Mg2Sc2Au in I4/mmm
functional: r2SCAN meta-GGA
elastic constant C33: 81.44 GPa
elastic constant C44: 52.90 GPa
νH: 0.255
longitudinal sound velocity vl (polycrystalline): 4.615 km/s
transverse elastic wave velocity in the polycrystal: 2.646 km/s
θD from elastic constants: 313.7 K

BaZnO₂ in P4/nmm, tetragonal
functional: r²SCAN0
calculated bandgap energy: 4.40 eV

RuCuAl₂ in P4/mmm, tetragonal
functional: DFT (PBEsol)
unit-cell edge length a: 3.039 Å
c lattice constant: 5.660 Å
density: 6.944 g/cm³
average distance from each atom to its closest neighbor: 2.562 Å

PbSiTeO₆ in P-6c2, hexagonal
functional: DSH
calculated bandgap energy: 4.94 eV

TiRhCoGa in F-43m, cubic
functional: EV93
remark: not the ground state
DOS within ~0.2 eV of EF: 0.396 states/eV per atom
⟨vF⟩: 3.166 10⁵ m/s
electron spin polarization in an energy window around EF: 91.03 %
highest spin moment of any atom: 0.983 Bohr magnetons

NaLiPb2S3 in Cm
functional: rMS-RPBEl
remark: doubtful
directional harmonic mean hole mass ⟨1/mh*⟩⁻¹: 0.396 m_e

Al2GeSe in I-42d, at 4 GPa
functional: HSE06 hybrid DFT
calculated direct gap Eg,dir: 1.944 eV

FePSe in P21/c, +0.75% uniaxial strain along [001]
functional: HSE06 hybrid DFT
atomic volume: 14.2 A^3/atom

LaIrSbO₆ in P312, trigonal
functional: TM
net spin moment: 0.11 μ_B/atom

ReCl₆ in P-31m, trigonal
functional: DFT-LDA
remark: doubtful: the smearing may have much effect on the result
highest spin moment of any atom: 0.000 Bohr magnetons

Au₂CdGeSe₂Te₂ in Fmm2, orthorhombic
functional: r2SCAN meta-GGA
E_f: -0.18 eV atom⁻¹

C8H6I4 in P-1, at 6 GPa
functional: rVV10
directional harmonic mean hole mass ⟨1/mh*⟩⁻¹: 0.734 m_e